Compound; Case; Functional; Remark; Stable charge with the Fermi level at the VBM of 4H-SiC [e]; Stable charge with the Fermi level at the CBM of 4H-SiC [e]
C-site vacancy in the interface region of SiO2 on a 4H-SiC(1-100) substrate; 5.6 Å into the 4H-SiC from interface 2, at a site bonded to 4 Si; TASK; "one site in one model; shallow levels aren't counted"; 2; -2
interstitially incorporated O close to where the Al2O3 film meets the 4H-SiC(0001) substrate; 0.5 Å into the amorphous Al2O3 from interface 2, the C face, (000-1), of 4H-SiC against Al2O3, bonded to 3 Al at charge 0, bonded to 4 Al at charge -2; TASK; "one site in one model; shallow levels aren't counted; includes a wider rearrangement of the stack; the defect moves or rebonds away from this site; its depth differs with its charge"; 0.00; -2